Calculated properties

* InGa3B2N6 [P3m1]: PET-OMAD-S (machine-learned potential) minimum optical phonon frequency ω_min at the Γ point (imaginary modes negative) 64.36 cm⁻¹